Calculated properties

Within DD-r²SCAN, Bi incorporated on the In sublattice in bixbyite indium oxide [Ia-3, cubic] (6-fold O-coordinated In site, mean distance 2.19 Å, total magnetic moment 1 μB for q = +1 and 0 μB for q = 0) (remark: such values missed their lab check) is found to have a relaxation energy (charge +1, from the geometry of charge 0) of 0.81 eV, a Huang Rhys factor (charge +1, from the geometry of charge 0) of 15, an effective phonon energy (charge +1, along the +1/0 configuration coordinate) of 50 meV, a relaxation energy (charge 0, from the geometry of charge +1) of 0.81 eV, a Huang Rhys factor (charge 0, from the geometry of charge +1) of 15 and an effective phonon energy (charge 0, along the +1/0 configuration coordinate) of 49 meV.
HCl over fluorinated c-Y₂O₃(111) (bixbyite, 3.1 F_br per nm²) (molecularly adsorbed at 0.52 per nm²) was studied in HSE06-D3//r²SCAN+rVV10 (remark: not checked against measurements; at best metastable, as a reacted form is lower in r2SCAN+rVV10), where its adsorption energy (negative if bound) equals -0.43 eV.
Within DFT-PBEsol, CaTiO₃ perovskite ((111) film at +2% biaxial strain, space group Pc, pseudocubic axes a ≤ b ≤ c) (remark: not checked against measurements) is found to have a lattice constant a of 3.826 Å, a lattice constant b of 3.826 Å, a lattice constant c of 3.852 Å, a volume per formula unit of 56.35 Å³, a mean bond angle at the anions that join octahedra of 153.8 degrees and a largest deviation of a cell angle from 90° of 1.6 degrees.
SiF3I adsorbed on Mo/Si-terminated tetragonal MoSi2(110) was studied in detailed balance with unit sticking on r²SCAN+rVV10//rev-vdW-DF2 (remark: the same calculation in rev-vdW-DF2 missed its lab check on binding energies), where its log10 of the desorption rate constant in s⁻¹ (200 °C) equals 8.0, its log10 of the desorption rate constant in s⁻¹ (300 °C) equals 9.3 and its log10 of the desorption rate constant in s⁻¹ (400 °C) equals 10.2.
the first intermediate in the aqueous cleavage of the Sn-O bond of Sn(OH)3-OSn(OH)2CH3 (a cluster model of a tin-oxo resist) by H2O2 (keeping its O-O bond) (3 further explicit waters, etchant at 1 mol/L, a path on which the metal first binds the new group; at this point: with the bond whole and a new group other than water on the metal) was studied in ωB97M-V/SMD//B3LYP-D4, where its Sn-O Wiberg bond order (bond to the leaving group) equals 0.35, its intrinsic atomic orbital charge on the central Sn equals 1.93 e and its intrinsic atomic orbital charge on the leaving O equals -0.84 e.
a single Ti dopant replacing a host atom 4.0 Å under the Rh(110) surface was studied in r²SCAN+rVV10 on rescaled rev-vdW-DF2 geometries (remark: the same calculation in rev-vdW-DF2 missed its lab check on pure metals), where its substitution energy (Ti taken from solid Ti, Rh returned to solid Rh) equals -2.75 eV and its segregation energy (from the like site 5.2 Å deep, negative if this site is favored) equals -0.10 eV.
an isolated pair of neutral Cs and Tl atoms (lowest electronic state found, positive if the Tl end is positive) was studied in scalar-relativistic r²SCAN, where its dipole moment (0.4 Å apart) equals -1.47 D, its dipole moment (0.45 Å apart) equals -2.06 D, its dipole moment (0.5 Å apart) equals -2.05 D, its dipole moment (0.6 Å apart) equals -2.39 D, its dipole moment (0.7 Å apart) equals -0.58 D and its dipole moment (0.8 Å apart) equals 1.42 D.
Within HSE06 on r²SCAN geometries, a Zn atom (bonded to 3 O; to 4 O without the defect; 2.48 Å from the defect) at an O vacancy holding one H (charge -1; as H on metal; the missing O was bonded to 2 Ga and 2 Zn; nearest metals Ga at 1.1 Å, Ga at 1.7 Å, Zn at 2.5 Å, Ga at 3.2 Å and Zn at 3.4 Å) in a-GaZnO (Ga:Zn = 2:1) (remark: such values missed their lab check; a learned potential made the glass; metals trap two of the electrons, and in HSE06 such forms are almost never as stable as charge +1; includes a lasting rearrangement of the glass) is found to have a quadrupole coupling C_Q of ⁶⁷Zn of 43.2 MHz.
the gas-phase ion-pair formation e⁻ + WF6 → WF5⁺ + F⁻ + e⁻ was studied in PBE0-D3(BJ)//ωB97X-D3(BJ) (remark: not checked against measurements), where its thermochemical threshold energy at 0 K equals 10.74 eV.
An O atom (neighbours In at 2.15 Å (which has 5 O), In at 2.16 Å (5 O), In at 2.30 Å (6 O), In at 2.33 Å (6 O); 1.95 Å from the defect) at an O vacancy (charge +2; the missing O was bonded to 4 In; nearest metals In at 2.0 Å, In at 2.2 Å, In at 2.3 Å, In at 3.0 Å and Ga at 3.2 Å) in a-InGaO (In:Ga = 3:1) was studied in LAK ΔSCF on r²SCAN geometries (remark: not checked against measurements; a learned potential made the glass; without the cell's charged background, about 0.2 eV higher per unit of positive charge), where its core-level O 1s binding-energy shift (relative to its element's mean in the defect-free film) equals 0.32 eV.
Within r²SCAN-D4//ωB97X-D3(BJ), gaseous SnMe3(NC4H8) (name: trimethyl(pyrrolidino)tin) (remark: not checked against measurements) is found to have a vertical ionization energy of 7.27 eV and an adiabatic ionization energy of 6.51 eV.
Within harmonic transition-state theory on RPBE//rev-vdW-DF2, the surface step TiF₄* + SiCl₃* → TiF₃* + SiCl₃F* on the silicon-terminated (111) face of C54 TiSi₂ (remark: a lower path, on which other bonds change too, may exist; further bonds break past the saddle) is found to have a log10 of the forward rate constant in s⁻¹ (200 °C, per site at unit coverages) of -13.2, a log10 of the forward rate constant in s⁻¹ (300 °C, per site at unit coverages) of -9.1, a log10 of the forward rate constant in s⁻¹ (400 °C, per site at unit coverages) of -6.2 and a log10 of the backward rate constant in s⁻¹ (300 °C, per site at unit coverages) of -7.1.
Within r²SCAN+rVV10//rev-vdW-DF2, SiCl₂N(CH₃)₂/TiSi(210) (Si termination, lattice parameters b < c < a) (remark: the same calculation in rev-vdW-DF2 missed its lab check) is found to have a formation energy (against CH4(g), NH3(g), SiH4(g), HCl(g) and H2(g)) of -1.77 eV.
Within r²SCAN+rVV10, β-Si₃N₄(0001) with 6.0 NH₂ and 6.0 NH per nm², after replacing 2.0 NH₂ per nm² by Cl (1.50 nm² supercell) is found to have a number of broken back bonds in the cell of 0.0.
Within transition-state theory on optB88-vdW//r²SCAN+rVV10, the reaction SiMe2(NMe2)2 → SiMe2(NMe2)* + NMe2* (SiMe2(NMe2)2 = bis(dimethylamino)dimethylsilane) on bare molybdenum(110) (10 Pa gas pressure, 1.12 nm² cell) (remark: r2SCAN+rVV10 missed its lab check on sticking probabilities; crowded by its periodic images; the product can fall back, so it assumes a further step that takes 1 s) is found to have a log10 of the net rate per site in s⁻¹, ignoring competing reactions (150 °C) of 4.3, a log10 of the net rate per site in s⁻¹, ignoring competing reactions (250 °C) of 4.0, a log10 of the net rate per site in s⁻¹, ignoring competing reactions (350 °C) of 0.9 and a log10 of the net rate per site in s⁻¹, ignoring competing reactions (450 °C) of -1.5.
Within HSE06-D3(BJ)//r²SCAN+rVV10 with a ωB97M-V cluster correction, the reaction SiH3Cl(g) → SiH2Cl* + H* (dissociative adsorption) at the two atoms of one dimer (bare Ge and bare Ge) on otherwise hydrogen-covered germanium (001)-(2×1) surface (2.56 nm² supercell) (remark: not checked against measurements) is found to have an adsorption energy before reaction (negative if bound) of -0.52 eV and a reaction energy (from the separated reactants to the product) of -1.84 eV.
Bis(cyclopentadienyl)dihydridomolybdenum adsorbed on H-passivated Si(100)-2×1 with each dimer atom bonded to one H (surface cell area 1.18 nm²) was studied in transition-state theory on r²SCAN+rVV10 (remark: not checked against measurements), where its log10 of the rate constant of molecular desorption in s⁻¹ (150 °C) equals 12.3.
Within HSE06 (partly with r²SCAN force constants) + T-matrix and Boltzmann transport, Sb incorporated on the B sublattice in zinc-blende boron phosphide [F-43m, cubic] (charge state +1, 1 unpaired electron, free-carrier scattering neglected, defect concentration 1 × 10²⁰ cm⁻³) (remark: the same calculation in r2SCAN missed its lab check on dopants that give free carriers; leaves out scattering by the defect's spin or reorientation; from a small supercell, whose images affect the defect strongly) is found to have a mean phonon-defect scattering rate (1.5 THz) of 0.96 ns⁻¹, a mean phonon-defect scattering rate (2 THz) of 5.9 ns⁻¹, a mean phonon-defect scattering rate (3 THz) of 940 ns⁻¹, a mean phonon-defect scattering rate (4 THz) of 55 ns⁻¹, a mean phonon-defect scattering rate (6 THz) of 63 ns⁻¹ and a mean phonon-defect scattering rate (8 THz) of 110 ns⁻¹.
Randomly placed Al atoms on Ta sites in Ta (tantalum) [Im-3m, cubic] (3.0 defects per 100 lattice sites) was studied in r²SCAN on PBEsol geometries, where its rough share of the projected density of states at the Fermi level (on Ta) equals 100 % and its rough share of the projected density of states at the Fermi level (on Al) equals 0.0 %.
Within DFT (r2SCAN), Ag₃Ga₈Y₃ [Immm, orthorhombic] (r2SCAN-relaxed structure, a < b < c) is found to have a mean Fermi velocity of 6.09 ×10⁵ m/s.
The reaction O-H* + Mo(NMe2)4 → O-Mo(NMe2)3* + HNMe2 (Mo(NMe2)4 = tetrakis(dimethylamido)molybdenum) on amorphous TiO2 with 4.1 OH per nm² (1.46 nm² cell, gas at 10 Pa) was studied in transition-state theory on r²SCAN+rVV10 (remark: this method missed its lab check on sticking probabilities; a lower path may exist; an electron probably moves on adsorption; one patch of a glass that a learned potential made), where its log10 of the net rate per site in s⁻¹, ignoring competing reactions (150 °C) equals 4.0, its log10 of the net rate per site in s⁻¹, ignoring competing reactions (250 °C) equals 4.1, its log10 of the net rate per site in s⁻¹, ignoring competing reactions (350 °C) equals 4.1 and its log10 of the net rate per site in s⁻¹, ignoring competing reactions (450 °C) equals 4.1.
tungsten replacing one aluminum atom in the outermost layer of the (110) surface of CoAl terminated by aluminum and cobalt was studied in r²SCAN+rVV10 on rescaled rev-vdW-DF2 geometries (remark: the same calculation in rev-vdW-DF2 missed its lab check on pure metals; the slab may have a lower magnetic state), where its substitution energy (W taken from solid W, Al returned to solid Al) equals 1.74 eV and its segregation energy (from the like site 4.1 Å deep, negative if this site is favored) equals -0.12 eV.
A free-standing 0.64 nm thick (110) film of AlIr [Pm-3m, cubic] (slab of 3 atomic layers, ordered F adlayer (7.9 atoms/nm²) on the top surface, 300 K, transport along [1-10]) was studied in PBEsol + non-self-consistent spin-orbit coupling on rescaled r²SCAN geometries (remark: not checked against measurements), where its ballistic conductance per width (Fermi level shifted by -0.2 eV) equals 4.69 G₀/nm, its ballistic conductance per width (Fermi level shifted by -0.1 eV) equals 4.23 G₀/nm, its ballistic conductance per width (Fermi level shifted by +0.1 eV) equals 3.04 G₀/nm and its ballistic conductance per width (Fermi level shifted by +0.2 eV) equals 2.89 G₀/nm.
The reaction AsH2* + H* → AsH* + H2(g) (elimination from an adsorbed fragment; the group's H leaves with the other site's H) at a threefold atom at the trench's edge and the dimer atom that it bears (Ga-AsH2 and As-H) on otherwise clean GaAs(001)-β2(2×4) (2.55 nm² cell) was studied in HSE06-D3(BJ)//r²SCAN+rVV10 (remark: not checked against measurements; the path's product lies well above the lowest), where its reaction energy (to the separated products) equals 1.86 eV, its reaction energy (to the adsorbed products, before desorption) equals 1.81 eV and its desorption energy of the gaseous product equals 0.05 eV.
the dissociation of cyclo[CH₂CH₂CH₂CH₂CH]* into cyclo[CH₂CH₂CH₂CHCH]* and H* on the Si-terminated PtSi(011) surface (axes b < a < c) was studied in rev-vdW-DF2, where its C-H distance in the transition state (breaking bond) equals 1.93 Å, its magnitude of the transition state's imaginary frequency (rigid slab) equals 517 cm-1, its net Bader charge on the adsorbate in the transition state equals -0.72 e and its zero-point correction to the forward barrier equals -0.18 eV.
Se on C's site in C [Fd-3m] (charge +2, no free-carrier scattering, 1e20 defects/cm³) was studied in r²SCAN + T-matrix and Boltzmann transport (remark: this method missed its lab check on dopants that give free carriers), where its lattice thermal conductivity at 300 K (with only the defect's mass change) equals 587 W/(m K) and its lattice thermal conductivity at 300 K (with only the defect's force-constant change) equals 1290 W/(m K).
the gas-phase reaction HfCpCl3 + B(OH)(OSiH3)2 → Hf(OB(OSiH3)2)CpCl2 + HCl (second reactant: a molecular model of boron's hydroxyl; surface modeled: silica) was studied in r²SCAN-D4//ωB97X-D3(BJ) (remark: not checked against measurements), where its activation enthalpy at 298 K (from separated reactants, singlet path) equals 15.9 kJ/mol.
The reaction O-H* + HfCl4 → O-HfCl3* + HCl at a full inhibitor layer of 3-hexyne (bound by hexyne + H* → C6H11*; 2.5 per nm²), less one molecule per cell, on amorphous HfO₂ with 6.7×10¹⁴ OH/cm² (surface cell area 1.19 nm²) was studied in r²SCAN+rVV10 (remark: not checked against measurements; one patch of a glass that a learned potential made), where its transition-state energy (relative to the separated reactants) equals -1.30 eV, its activation barrier (from the adsorbed state) equals 0.53 eV, its shift of the transition-state energy by the inhibitor (inhibited less uninhibited surface, each at its best site) equals 0.35 eV, its reaction energy (from the separated reactants to the adsorbed products) equals -1.80 eV and its reaction energy (from the separated reactants to the separated products) equals -1.29 eV.
isolated copper atom on a free-standing hexagonal BN monolayer with a single boron vacancy was studied in RPBE on r²SCAN+rVV10 geometries (remark: not checked against measurements; assumes that the spin changes freely; leaving the opening costs more), where its barrier to pass through the sheet from where it lands equals 0.57 eV.
Within rev-vdW-DF2, the reaction CH3C(CH)NCHCHNC(CH2)CH3* → CH3C(CH)NCHCHNC(CH)CH3* + H* on Al/Ni-terminated NiAl(110) (remark: this method missed its lab check) is found to have an activation barrier from the adsorbed reactant of 0.39 eV.
Within ωB97M-V//ωB97X-D3(BJ), the dissociative attachment process e + RuH₂(CO)₃ → H⁻ + RuH(CO)₃ in the gas phase (remark: not checked against measurements) is found to have a thermochemical threshold energy at 0 K of 2.11 eV.
gaseous InOI (name: iodooxoindium) was studied in PBE0-D3(BJ)//ωB97X-D3(BJ) (remark: not checked against measurements), where its vertical ionization energy equals 9.05 eV, its adiabatic ionization energy (the cation is rearranged) equals 7.76 eV and its adiabatic electron affinity equals 2.16 eV.